First-principles data

Crystal, Case, Theory, Remark, "Passivation energy (negative if exothermic) relative to molecular H₂, for E_F at the 4H-SiC mid-gap [eV]"
"Si-site vacancy with H added, near the interface of SiO₂ on the polar faces of 4H-SiC", "depth 0.7 Å in the 4H-SiC, SiO₂ on Si-face (0001), interface 1", HSE06, one site in one model; the defect moves or rebonds away from this site; includes a wider rearrangement of the stack; not checked against measurements, -0.48